First-principles data

Calculations on Sc2O3 [R-3] with r2SCAN+rVV10 yield a calculated Eg of 4.7 eV. Measurements on Sc2O3 (cubic, Ia-3) find a band gap of 6.0 eV. With WC, we obtain for VPtSe4 [P2/m] a magnetic moment of 0.2 Bohr magnetons per atom. With LDA, we obtain for Zr2MoHfSi4 [Pm] a cell volume per atom of 16 Å³ per atom. Calculations on CsRbMnHgF6 [P4/nmm] with PBEsol yield a magnetic moment of 0.3 Bohr magnetons per atom. Calculations on orthorhombic BaCdOS [Cmcm] with PBEsol yield a lowest optical-branch frequency at the BZ center (negative for an imaginary mode) of -45.64 cm-1, a ⟨ε∞⟩ of 5.713 and a static refractive index n(0) averaged over directions of 2.390. With PBEsol, we obtain for orthorhombic Sn2N2S [Immm] a volumetric mass density of 5.868 g cm⁻³, a mean nearest-neighbor separation of 2.243 Å, a length of lattice vector a of 3.505 Å, a b lattice parameter of 4.173 Å, a c of 11.51 Å and an avg. NN distance at the Sn site (4 neighbors) of 2.169 Å. Calculations on orthorhombic Na2CaVF7 [Imma] with r2SCAN yield a magnetic moment of 0.2 Bohr magnetons per atom. Calculations on tetragonal SrCaMoWO8 [I-4] (+2% biaxial strain in the (001) plane) with PBE yield a length of lattice vector a of 5.511 Å, a c of 11.64 Å, a volumetric mass density of 5.030 g cm⁻³, a mean nearest-neighbor separation of 1.921 Å, a distance from strontium to the closest atom in its first coordination shell of 2.567 Å and a longest Sr–neighbour distance in the first coordination sphere of 2.683 Å. Calculations on Pt2Ge [P63/mmc] (at 15 GPa) with SevenNet-0 (machine-learned potential) yield a cell volume per atom of 15 Å³ per atom. With rSCAN, we obtain for monoclinic NaCrP2S7 [C2] (+2.4% biaxial strain in the (001) plane) a maximum atom-resolved spin moment of 2.881 μ_B. With MACE-MPA-0 (machine-learned potential), we obtain for LiCrAsBr [P3m1] an elastic stiffness c44 of 15.01 GPa, a Poisson's ratio (Voigt–Reuss–Hill average) of 0.299, a longitudinal sound speed in the polycrystalline material of 3.864 km s⁻¹, a transverse acoustic velocity vT in polycrystalline form of 2.067 km s⁻¹ and an elastic Debye temperature θD of 254.3 K. Calculations on sulvanite copper niobium selenide [P-43m] with PBEsol yield a formation energy from the elements of -0.5 eV atom⁻¹.